1. Si–Ge bond cleavage in Si(GeH3)(OH)2-GeH3 (a cluster model of SiGe) by aqueous F⁻ in the presence of NH4⁺, 3 extra explicit H2O, [preassociated etchant] = 1 M, associative mechanism: ωB97M-V/SMD//B3LYP-D4 (remark: this method missed its lab check; ωB97M-V's barriers for Ge and SiGe are far above those from measured etch rates) Δ‡G at 25 °C (greatest increase from the reactants or any preceding local minimum) 35.0 kJ/mol, log10 of the Eyring rate constant per bond (s⁻¹) at 25 °C and 1 M preassociated etchant 6.7
2. amorphous Al2O3 with 7.2 OH/nm², reaction MeSO3H → O3SMe* + H* (by O-H scission; MeSO3H = methanesulfonic acid), in-plane cell area 1.11 nm²: r²SCAN+rVV10 (remark: one patch of a glass that a learned potential made; the slab has a lower form) interatomic distance across the newly formed H–O bond in the relaxed product 1.03 Å, interatomic distance across the newly formed O–Al bond in the relaxed product 1.84 Å
3. the gas-phase dissociative ionization e⁻ + AlH2(AsH3) → AlH(AsH3)⁺ + H + 2 e⁻: PBE0-D3(BJ)//ωB97X-D3(BJ) (remark: not checked against measurements) thermodynamic threshold (T = 0 K) 9.28 eV
4. *AlH2F → *AlHF + *H on Al3Ti(110) (Al-terminated): optB88-vdW//rev-vdW-DF2 (remark: this method puts whole depositions too far uphill) reaction energy for separately adsorbed reactants and products 0.07 eV
5. slab model of the antipolar orthorhombic Pbca HfO2 (211) surface (free-standing, 5 cation layers), indexed with a = 10.0 Å, b = 5.2 Å, c = 5.0 Å, coverage of 8 H2O per 89 Å² on each surface: r²SCAN+rVV10 (remark: not checked against measurements) bulk-referenced out-of-plane strain between cation planes 1 and 2 (labeled from the surface, two-face average) -0.1 %, bulk-referenced out-of-plane strain between cation planes 2 and 3 (labeled from the surface, two-face average) 0.1 %
6. O loss from adsorbed MoO(OH) to give Mo(OH)* and O* on β-Mo2N(001) with Mo/N termination: rev-vdW-DF2 (remark: this method puts whole depositions too far uphill) reaction energy for separately adsorbed reactants and products 1.43 eV
7. the gas-phase dissociative electron attachment e⁻ + GaF3(thf) → GaF2(thf)⁻ (as loosely held pieces) + F, thf: tetrahydrofuran: B2GP-PLYP-D3(BJ)//ωB97X-D3(BJ) (remark: not checked against measurements) thermodynamic threshold (T = 0 K) 3.39 eV
8. Si dangling bond with one back bond each to Ge, O and Si near the SiO2/Si0.5Ge0.5(001) interface (Si0.5Ge0.5 strained to Si), 0.7 Å into the Si0.5Ge0.5 from interface 2, total charge +1, reaction: Si-H → bare Si + H in a nearby bond: HSE (remark: one path at one site in one model; the products have a lower arrangement; this method missed its lab check) Ea,rev 0.22 eV